DFT results

When a nanosheet of CdI2-type MgI₂ (3 layers thick) is calculated with r2SCAN+D3(BJ), the cleavage energy is 0.19 J m⁻².
When a sheet of SnBiSbTe4 (R3m) (1 layer) is calculated with r2SCAN+rVV10, the cleavage energy is 0.31 J m⁻².